Simulation summary

Q: What does HISS give for orthorhombic Nb5Cu (#65) (remark: without LO-TO splitting)?
A: The top zone-centre optical mode is 246 cm⁻¹.